With r2SCAN+rVV10, we obtain for orthorhombic Hf2ZrTa3Ti6 in Cmmm (keeping the Hf2ZrTa3Mn6 lattice) a theoretical band gap Eg of 0.00 eV.
With HSEsol, we obtain for Ti2ZrVGe2 in P-4m2 a theoretical band gap Eg of 0.00 eV.
With r2SCAN+D4+SOC, we obtain for CsRbCd2P2 in P4mm (+0.8% biaxial strain in the (001) plane) a theoretical band gap Eg of 0.75 eV.
Calculations on rhombohedral BaAsH in R3m with r2SCAN0 yield a theoretical band gap Eg of 2.15 eV.
Calculations on Al3As2Sb in P31m with HSE yield a theoretical band gap Eg of 1.58 eV.
With r²SCAN, we obtain for tetragonal Hf3SnO8 in I-42m a theoretical band gap Eg of 4.45 eV.
With HSE, we obtain for rhombohedral ordered In1.5Ga0.5S1.5Se1.5 in R3 (under biaxial strain of -3% in the (0001) plane, other dimensions fixed) a theoretical band gap Eg of 0.68 eV.
With r²SCAN, we obtain for hexagonal Ti2PtPdGa2 in P-6m2 (external pressure of 8 GPa) a theoretical band gap Eg of 0.00 eV.
With HSE, we obtain for cubic MgScPdNi in F-43m a theoretical band gap Eg of 0.00 eV.
Calculations on K2CdSnS3Se in Cm with HSE yield a theoretical band gap Eg of 2.29 eV.
With PBEsol+SOC, we obtain for PtO2F2 in P-1 a theoretical band gap Eg of 1.11 eV.
With HSE03, we obtain for tetragonal Pb2FeO2F2 in I4/mmm (remark: doubtful) a theoretical band gap Eg of 1.86 eV.